When the reaction SbH* → Sb* + H* (decomposition of an adsorbed fragment; the group's H moves to a surface Ge atom that is bonded to its site) bridging neighbouring atoms of two dimers in one row (Ge and Ge) on 2×1-reconstructed Si(001) surface with its top layer of Ge, otherwise clean (in-plane supercell area of 2.36 nm²) is calculated with HSE06-D3(BJ)//r²SCAN+rVV10 (remark: r2SCAN+rVV10 missed its lab check on barriers; a state with two lone dangling bonds may have a lower, spin-polarized form), the activation energy Ea is 0.78 eV and the activation barrier for the reverse reaction is 0.93 eV.